Q: What does DFT (LDA) give for a 5-layer stack of H-MoTe2 in AbA CaC AbA CaC AbA stacking (stacking sequence read from the bottom up, capital letters denote anions) (remark: not checked against measurements)?
A: The separation of the closest atomic planes of layers 1 and 2 (numbered bottom to top) is 3.335 angstrom, the separation of the closest atomic planes of layers 2 and 3 (numbered bottom to top) is 3.343 angstrom, the separation of the closest atomic planes of layers 3 and 4 (numbered bottom to top) is 3.343 angstrom and the separation of the closest atomic planes of layers 4 and 5 (numbered bottom to top) is 3.335 angstrom.

Task: estimate the DFT (LDA) result for a 5-layer stack of WS2 in AbA BcB AbA BaB CbC stacking (stacking sequence read from the bottom up, capital letters denote anions) (remark: not checked against measurements).
Answer: separation of the closest atomic planes of layers 1 and 2 (numbered bottom to top) 2.937 angstrom, separation of the closest atomic planes of layers 2 and 3 (numbered bottom to top) 2.945 angstrom, separation of the closest atomic planes of layers 3 and 4 (numbered bottom to top) 2.945 angstrom and separation of the closest atomic planes of layers 4 and 5 (numbered bottom to top) 2.938 angstrom

Q: What does rev-vdW-DF2 give for a 5-layer stack of WSe2 in AbA BcB AbA BcB CaC stacking (stacking sequence read from the bottom up, capital letters denote anions) (remark: not checked against measurements)?
A: The separation of the closest atomic planes of layers 1 and 2 (numbered bottom to top) is 3.184 angstrom, the separation of the closest atomic planes of layers 2 and 3 (numbered bottom to top) is 3.186 angstrom, the separation of the closest atomic planes of layers 3 and 4 (numbered bottom to top) is 3.186 angstrom and the separation of the closest atomic planes of layers 4 and 5 (numbered bottom to top) is 3.185 angstrom.

Q: What does DFT (LDA) give for a stack of MoSe2, MoSe2 and WSe2 (bottom to top) in AbA BcB AbA stacking (stacking notation starts at the bottom, capitals mark anions, common in-plane lattice imposed on the layers) (remark: not checked against measurements)?
A: The separation of the closest atomic planes of layers 1 and 2 (numbered bottom to top) is 3.039 angstrom and the separation of the closest atomic planes of layers 2 and 3 (numbered bottom to top) is 3.056 angstrom.

Task: estimate the r²SCAN+rVV10 result for a 5-layer stack of MoS2 in AbA CaC BcB CaC AcA stacking (sites lettered from the bottom, anions in capitals).
Answer: separation of the closest atomic planes of layers 1 and 2 (numbered bottom to top) 3.101 angstrom, separation of the closest atomic planes of layers 2 and 3 (numbered bottom to top) 3.092 angstrom, separation of the closest atomic planes of layers 3 and 4 (numbered bottom to top) 3.092 angstrom and separation of the closest atomic planes of layers 4 and 5 (numbered bottom to top) 3.119 angstrom

Task: estimate the rev-vdW-DF2 result for 1L-WS2 on 2L-MoS2 (AbA CaC AcA from the bottom) (stacking notation starts at the bottom, capitals mark anions, common in-plane lattice imposed on the layers) (remark: not checked against measurements).
Answer: separation of the closest atomic planes of layers 1 and 2 (numbered bottom to top) 3.018 angstrom and separation of the closest atomic planes of layers 2 and 3 (numbered bottom to top) 3.051 angstrom

Q: What does optB86b-vdW give for a 5-layer stack of BN in Ab Ca Ac Ca Ac stacking (stacking sequence read from the bottom up, capital letters denote anions) (remark: not checked against measurements)?
A: The separation of the closest atomic planes of layers 1 and 2 (numbered bottom to top) is 3.255 angstrom, the separation of the closest atomic planes of layers 2 and 3 (numbered bottom to top) is 3.259 angstrom, the separation of the closest atomic planes of layers 3 and 4 (numbered bottom to top) is 3.259 angstrom and the separation of the closest atomic planes of layers 4 and 5 (numbered bottom to top) is 3.270 angstrom.

Q: What does optB86b-vdW give for a 4-layer stack of WSi2N4 in AbBcBbA BcCaCcB CaAbAaC AbBcBbA stacking (stacking sequence read from the bottom up, capital letters denote anions) (remark: not checked against measurements)?
A: The separation of the closest atomic planes of layers 1 and 2 (numbered bottom to top) is 2.988 angstrom, the separation of the closest atomic planes of layers 2 and 3 (numbered bottom to top) is 2.989 angstrom and the separation of the closest atomic planes of layers 3 and 4 (numbered bottom to top) is 2.988 angstrom.

Task: estimate the optB86b-vdW result for a 3-layer stack of α-In2Se3 (fourfold side down) in AbBcA BcCaB CaAbC stacking (stacking sequence read from the bottom up, capital letters denote anions) (remark: not checked against measurements; rough, as the gap is nearly or fully closed).
Answer: separation of the closest atomic planes of layers 1 and 2 (numbered bottom to top) 2.907 angstrom and separation of the closest atomic planes of layers 2 and 3 (numbered bottom to top) 2.904 angstrom

Task: estimate the DFT (LDA) result for a 3-layer stack of MoSi2N4 in AbBcBbA BcCaCcB AbBcBbA stacking (sites lettered from the bottom, anions in capitals) (remark: not checked against measurements).
Answer: separation of the closest atomic planes of layers 1 and 2 (numbered bottom to top) 2.997 angstrom and separation of the closest atomic planes of layers 2 and 3 (numbered bottom to top) 2.997 angstrom

Q: What does r²SCAN+rVV10 give for a MoSe2 multilayer made of 4 monolayers ordered AbA, BaB, AcA, CaC from bottom to top (stacking sequence read from the bottom up, capital letters denote anions)?
A: The separation of the closest atomic planes of layers 1 and 2 (numbered bottom to top) is 3.255 angstrom, the separation of the closest atomic planes of layers 2 and 3 (numbered bottom to top) is 3.246 angstrom and the separation of the closest atomic planes of layers 3 and 4 (numbered bottom to top) is 3.255 angstrom.

Task: estimate the r²SCAN+rVV10 result for a 3-layer stack of InSe in AbbA CaaC AccA stacking (stacking sequence read from the bottom up, capital letters denote anions).
Answer: separation of the closest atomic planes of layers 1 and 2 (numbered bottom to top) 3.119 angstrom and separation of the closest atomic planes of layers 2 and 3 (numbered bottom to top) 3.164 angstrom

Task: estimate the optB86b-vdW result for a stack of α-In2Se3-type In2S3 (fourfold side up), α-In2Se3-type In2S3 (fourfold side down) and α-In2Se3-type In2S3 (fourfold side down) (bottom to top) in AcBbA BcCaB CaAbC stacking (sites lettered from the bottom, anions in capitals) (remark: not checked against measurements; rough, as the gap is nearly or fully closed).
Answer: separation of the closest atomic planes of layers 1 and 2 (numbered bottom to top) 2.954 angstrom and separation of the closest atomic planes of layers 2 and 3 (numbered bottom to top) 2.878 angstrom